First-principles data

Task: estimate the DFT (r2SCAN) result for SnHfSr2O6 (#123).
Answer: E_f -3.11 eV/atom

Task: estimate the DFT (r2SCAN) result for HgCd5STe5 (#25).
Answer: E_f -0.52 eV/atom

Task: estimate the MACE-MPA-0 (machine-learned potential) result for Zn2PbAs3 (Cm).
Answer: E_f -0.03 eV/atom

Task: estimate the PET-OMAD-S (machine-learned potential) result for Mo5Ti3 (#44).
Answer: E_f -0.11 eV/atom

Task: estimate the DFT (PBEsol) result for Ga4InAu2 (#12).
Answer: E_f -0.08 eV/atom

Q: What does SevenNet-0 (machine-learned potential) give for Ga3ZnPt4Y2 (#115)?
A: The E_f is -0.95 eV/atom.

Q: What does DFT (PBEsol) give for RuOsRb2F12 (#5) (remark: doubtful: a missing or small moment may come from starting with too little spin, or none)?
A: The E_f is -2.01 eV/atom.

Q: What does PET-OMat-S (machine-learned potential) give for Na2SiSTe2 (I4mm)?
A: The E_f is -0.52 eV/atom.

Q: What does r2SCAN+rVV10 give for PdCu2PtLa4 (#25)?
A: The E_f is -0.58 eV/atom.

Task: estimate the PBEsol+D3(BJ) result for C10H8BF2N2 (P-1) (remark: doubtful: it includes the strain energy of another functional's geometry).
Answer: E_f -0.38 eV/atom

Task: estimate the DFT (PBEsol) result for CaNaSbCl6 (#149).
Answer: E_f -1.64 eV/atom

Q: What does DFT (PBEsol) give for Ga4Rh2Mn (#123)?
A: The E_f is -0.47 eV/atom.

Task: estimate the PET-MAD-S 1.6 (machine-learned potential) result for ordered Cd0.5Zn0.5Se0.75Te0.25 (#156).
Answer: E_f -0.70 eV/atom

Q: What does DFT (LDA) give for InPbIO6 (P312)?
A: The E_f is -1.11 eV/atom.

Task: estimate the DFT (PBEsol) result for RuY2LiO6 (#12).
Answer: E_f -2.51 eV/atom

Q: What does PET-MAD-S 1.6 (machine-learned potential) give for Mg2Pb3GeSn2Te8 (C2/m)?
A: The E_f is -0.48 eV/atom.